{"compound": "TaNbSi₃C₅", "space_group": "P3m1, no. 156", "method": "DFT-PBEsol", "average DOS within approximately ±0.2 eV of the Fermi level [states/eV per atom]": 0.384}
{"compound": "Pd₇Zr", "space_group": "Fm3̄m, no. 225", "system": "at 3 GPa", "method": "DFT-HSE06", "average DOS within approximately ±0.2 eV of the Fermi level [states/eV per atom]": 0.331}
{"compound": "Au₃Ag₂MgSr", "space_group": "C2, no. 5", "system": "on the lattice of CaMgAg2Au3", "method": "DFT-HSE06", "average DOS within approximately ±0.2 eV of the Fermi level [states/eV per atom]": 0.321}
{"compound": "3R-tantalum(IV) sulfide", "system": "+1% uniaxial strain along [1-100], other dimensions held", "method": "r²SCAN+D3(BJ)", "average DOS within approximately ±0.2 eV of the Fermi level [states/eV per atom]": 0.759, "average vF [10⁵ m/s]": 2.648, "strain energy per atom [meV per atom]": 1.221, "tension-positive uniaxial stress [GPa]": 2.067}
{"compound": "Co2Ag3Ir3", "space_group": "Amm2", "system": "on the lattice of Co2Ag3Cu3", "method": "DFT-PBEsol", "average DOS within approximately ±0.2 eV of the Fermi level [states/eV per atom]": 1.093, "spin polarisation near the Fermi level [%]": -19.19, "largest local spin magnetic moment μ_spin [μ_B]": 1.059}
{"compound": "PdZr₂Si₂", "space_group": "Immm, no. 71", "method": "r²SCAN+rVV10", "average DOS within approximately ±0.2 eV of the Fermi level [states/eV per atom]": 0.567}
{"compound": "GeSi₆C", "space_group": "Amm2, no. 38", "system": "-1.5% uniaxial strain along [001]", "method": "MVS", "average DOS within approximately ±0.2 eV of the Fermi level [states/eV per atom]": 0.061}
{"compound": "Cd2Sn2ZnSe5", "space_group": "R3m", "system": "at 4.5 GPa", "method": "DFT-PBEsol", "average DOS within approximately ±0.2 eV of the Fermi level [states/eV per atom]": 0.118}
{"compound": "LiNi₅P", "space_group": "P4/mmm, no. 123", "method": "r²SCAN+rVV10", "average DOS within approximately ±0.2 eV of the Fermi level [states/eV per atom]": 0.812, "spin polarisation near the Fermi level [%]": -58.26, "largest local spin magnetic moment μ_spin [μ_B]": 0.496}
{"compound": "Co3Al4", "space_group": "I4/mmm", "method": "PBEsol+SOC", "average DOS within approximately ±0.2 eV of the Fermi level [states/eV per atom]": 0.673, "largest local spin magnetic moment μ_spin [μ_B]": 0.950, "largest orbital moment magnitude on any atom [μ_B]": 0.043}
{"compound": "Mo₂SnSe₂Te₄", "space_group": "P3m1, no. 156", "method": "r²SCAN+rVV10", "average DOS within approximately ±0.2 eV of the Fermi level [states/eV per atom]": 0.118}
{"compound": "Cu₄AgIr₃", "space_group": "Cm, no. 8", "system": "+1% biaxial strain in the (001) plane, other dimensions held", "method": "GAM", "average DOS within approximately ±0.2 eV of the Fermi level [states/eV per atom]": 1.108}